Formula  Method  Smallest cross-interface atomic separation [Å]  Interfacial dipole [eV]
R-3m Ti5Al2C3(0001) on F-43m InSb(111)A  r2SCAN+rVV10  2.83  0.425
Fd-3m SrPd2(100) on Cmce Bi2TeO6(010)  r2SCAN+rVV10  2.25  -1.93